Simulation summary

scalar-relativistic ωB97M-V run on neutral K atom interacting with a neutral Rb atom in vacuum, lowest electronic state found, head-on collision, by centre-of-mass energy (remark: not checked against measurements) finished: r_min(E = 1 eV) = 2.511 angstrom, r_min(E = 3 eV) = 2.184 angstrom, r_min(E = 10 eV) = 1.813 angstrom, r_min(E = 30 eV) = 1.469 angstrom, r_min(E = 100 eV) = 1.101 angstrom, r_min(E = 300 eV) = 0.812 angstrom